Computed values

1. magnesium orthosilicate (Mg2SiO4) (Cmc2_1): r²SCAN E_form -2.92 eV per atom [measured: Mg2SiO4 (forsterite, Pnma): formation enthalpy -2178 kJ/mol (298 K)]
2. Fe-Pt compound FePt5 (C2/m), under biaxial strain of -1% in the (100) plane: PET-OMat-S (machine-learned potential) V/N 15.0 Å³/atom
3. As2MgO6 (P-31m): GGA-PBEsol conduction-band effective mass 0.35 m0
4. Pt-Au-Ni compound Pt4AuNi5 (P4/mmm): HSEsol net magnetization 0.70 μ_B/atom
5. Mo3PtB4 (molybdenum platinum boride) (Pmmm): OFR2 V/N 10.3 Å³/atom
6. ordered Hf0.5Zr1.5ZnAl3 (R3m): GGA-PBEsol E_form -0.51 eV per atom
7. Ca2O6SZn (R-3): HSE06 (remark: without LO-TO splitting) highest-frequency Γ mode without LO–TO splitting 819 cm-1
8. Ta-Nb-W compound Ta2NbW8 (C2/m), P = 1.5 GPa: r²SCAN unit-cell edge length a 16.31 Å, cell length b 3.190 Å, unit-cell edge length c 7.162 Å, theoretical density 17.80 g/cm^3, average distance from each atom to its closest neighbor 2.752 Å, shortest W–neighbor distance in the first coordination shell 2.745 Å
9. Fe-Co-Pd compound Fe2CoPd3 (P2/m): r2SCAN+rVV10 max. atomic spin moment m_s 3.282 Bohr magnetons
10. La3In4Ge2 (lanthanum indium germanide) (C2/m): HSEsol density of electronic states g(E) within roughly 0.2 eV on either side of the Fermi level 0.297 states/eV per atom
11. vanadium disilicide (VSi2) (Pnma): r²SCAN density of electronic states g(E) within roughly 0.4 eV on either side of the Fermi level 0.587 states/eV per atom
12. Mo-Cu compound MoCu3 (Pmmn): GGA-PBEsol density of electronic states g(E) within roughly 0.4 eV on either side of the Fermi level 0.852 states/eV per atom
13. LiCuAl2Se2S2 (C2): HSE06 conduction-band effective mass 0.30 m0
14. tin ditelluride (SnTe2) (Pa-3), input geometry: Pbca: r2SCAN+rVV10 ΔE relative to the pyrite structure 0.000 meV atom⁻¹
15. CoPd3Ni4 (I4/mmm): EAM (force field) bulk modulus B_0 154 GPa
16. C6H8N2O2Se (P2_1/c): r2SCAN+D3(BJ) (remark: doubtful: it includes the strain energy of another functional's geometry) E_form -0.16 eV per atom
17. ScNbInC (scandium niobium indium carbide) (P-3m1): PBEsol+DMFT calculated energy gap 0.00 eV
18. RuAuNi4Si6 (Pmm2): WC density of electronic states g(E) within roughly 0.4 eV on either side of the Fermi level 0.301 states/eV per atom
19. ordered AlSe0.2S0.8 (Immm): r²SCAN theoretical density 3.196 g/cm^3, average distance from each atom to its closest neighbor 2.547 Å, unit-cell edge length a 3.647 Å, cell length b 5.221 Å, unit-cell edge length c 18.67 Å, average Al-site bond length (6 nearest neighbors) 2.611 Å
20. HP-clinoenstatite magnesium metasilicate, under +5.4% shear between [001] and [010]: r²SCAN energy relative to the unstrained structure 9.301 meV atom⁻¹, shear stress σ_s 5.484 GPa
21. IrNi2Si4 (iridium nickel silicide) (R-3m): LDA density of electronic states g(E) within roughly 0.2 eV on either side of the Fermi level 0.306 states/eV per atom
22. BaLuP2O8 (P-3m1), at 4 GPa: r²SCAN density of electronic states g(E) within roughly 0.4 eV on either side of the Fermi level 0.752 states/eV per atom
23. ZnTi2O4 (zinc titanium oxide) (Fd-3m), under biaxial strain of +2% in the (111) plane: r²SCAN density of electronic states g(E) within roughly 0.4 eV on either side of the Fermi level 0.586 states/eV per atom, energy relative to the unstrained structure 5.849 meV atom⁻¹, average in-plane normal stress (+ tensile, − compressive) 4.702 GPa
24. ordered LaAgZn0.5Cd0.5 (P-3m1): GGA-PBEsol E_form -0.32 eV per atom